1. C8H18N2NiS2 in Pc: r²SCAN+rVV10 nearest-neighbour bond length d(H–C) 1.09 Å, nearest-neighbour bond length d(N–C) 1.48 Å, nearest-neighbour bond length d(C–S) 1.84 Å, nearest-neighbour bond length d(N–Ni) 1.93 Å
2. NpU2Cs3Se6 in C2/m: r²SCAN+rVV10 nearest-neighbour bond length d(U–Se) 2.96 Å, nearest-neighbour bond length d(Np–Se) 2.97 Å, nearest-neighbour bond length d(Cs–Se) 3.59 Å
3. InAuMg in F-43m: DFT (r2SCAN) nearest-neighbour bond length d(Au–In) 2.79 Å, nearest-neighbour bond length d(Mg–Au) 2.79 Å
4. Zn4Cu3Pd2 in C2/m: DFT (r2SCAN) nearest-neighbour bond length d(Cu–Zn) 2.55 Å, nearest-neighbour bond length d(Pd–Zn) 2.59 Å
5. RuMg2Y3 in Cmmm: DFT (r2SCAN) nearest-neighbour bond length d(Y–Ru) 2.96 Å, nearest-neighbour bond length d(Y–Mg) 3.06 Å
6. Y2MgZn4Ga3 in P-4m2: DFT (r2SCAN) nearest-neighbour bond length d(Zn–Ga) 2.39 Å, nearest-neighbour bond length d(Mg–Zn) 2.60 Å, nearest-neighbour bond length d(Y–Ga) 3.12 Å
7. NiPd3Au2 in Cmmm: DFT (r2SCAN) nearest-neighbour bond length d(Ni–Pd) 2.61 Å, nearest-neighbour bond length d(Pd–Au) 2.69 Å, NN Au–Au separation 2.81 Å
8. V7Fe6 in R-3m: DFT (r2SCAN) NN V–V separation 2.29 Å, NN Fe–Fe separation 2.30 Å, nearest-neighbour bond length d(V–Fe) 2.40 Å
9. Zn5CuLa2 in Cmcm: DFT (r2SCAN) nearest-neighbour bond length d(Cu–Zn) 2.50 Å, NN Zn–Zn separation 2.52 Å, nearest-neighbour bond length d(La–Zn) 3.13 Å
10. ReC2O2I2 in R-3: r²SCAN+rVV10 nearest-neighbour bond length d(C–O) 1.15 Å, nearest-neighbour bond length d(Re–C) 1.90 Å, nearest-neighbour bond length d(Re–I) 2.73 Å
11. NpCdBa2S5 in Cmc21: r²SCAN+rVV10 nearest-neighbour bond length d(Cd–S) 2.44 Å, nearest-neighbour bond length d(Np–S) 2.63 Å, nearest-neighbour bond length d(Ba–S) 3.08 Å
12. Zn4AuHf in P6/mmm: DFT (r2SCAN) NN Zn–Zn separation 2.48 Å, nearest-neighbour bond length d(Au–Zn) 2.88 Å, nearest-neighbour bond length d(Hf–Zn) 2.89 Å
13. PdHgNa2Cl6 in P1: r²SCAN+rVV10 nearest-neighbour bond length d(Pd–Cl) 2.32 Å, nearest-neighbour bond length d(Hg–Cl) 2.36 Å, nearest-neighbour bond length d(Na–Cl) 2.69 Å
14. Pt2Li3Ge2 in R-3m: DFT (r2SCAN) nearest-neighbour bond length d(Pt–Ge) 2.48 Å, nearest-neighbour bond length d(Li–Pt) 2.71 Å, NN Li–Li separation 2.73 Å
15. TiNiCsOF5 in Imma: r²SCAN+U nearest-neighbour bond length d(Ti–O) 1.86 Å, nearest-neighbour bond length d(Ti–F) 1.94 Å, nearest-neighbour bond length d(Ni–F) 1.98 Å, nearest-neighbour bond length d(Cs–F) 3.11 Å
16. Ga20Pt11U4 in C2/m: DFT (r2SCAN) nearest-neighbour bond length d(Pt–Ga) 2.49 Å, nearest-neighbour bond length d(U–Ga) 2.97 Å